Calculated properties

compound, system, method, remark, result
α-cristobalite SiO2(101) at a single-silanol coverage of 4.9 groups/nm², "etch step (*O)3GeF + HF(g) + H2O(g) → (*O)2GeF2 + *OH + H2O(g) (HF breaking the Ge-O back bond, with H2O as the proton's relay; Ge in place of the reacting Si atom), lateral cell size: 1.63 nm²", HSE06-D3(BJ)//r2SCAN+rVV10 with a ωB97M-V cluster correction, not checked against measurements, co-adsorption energy of the two reactant molecules (negative if bound) -1.26 eV; ΔE (separated reactants → adsorbed products) -0.46 eV
"Si(100)-(2×1), with one H on each dimer atom", "etch step (*Si)2Si(OH)2 + H2O(g) + NH3(g) → (*Si)Si(OH)3 + *SiH + NH3(g) (H2O breaking the Si-Si back bond, with NH3 as the proton's relay; once the site has reacted with 1 H2O), 1.18 nm² cell", HSE06-D3(BJ)//r2SCAN+rVV10 with a ωB97M-V cluster correction, not checked against measurements, "co-adsorption energy of both molecules before reaction (negative if bound) -0.97 eV; energy change of reaction, separated reactants to products after desorption -0.87 eV; ΔE_rxn (separated reactants → adsorbed products, before desorption) -1.37 eV; reaction energy of the product desorption step 0.50 eV"